{"formula": "Sr9Ca9Ni2", "sg": "R3m", "xc": "r2SCAN meta-GGA", "volume [Å³/atom]": 44.9}
{"formula": "Cs2BaCaCl6", "sg": "Fm-3m", "xc": "HSE06 hybrid DFT", "volume [Å³/atom]": 37.3}
{"formula": "CsTi2O3N", "sg": "P-1", "xc": "r2SCAN+rVV10", "volume [Å³/atom]": 15.6}
{"formula": "Mn3Si4O12", "sg": "P4/nbm", "xc": "r2SCAN+U+rVV10", "volume [Å³/atom]": 10.3}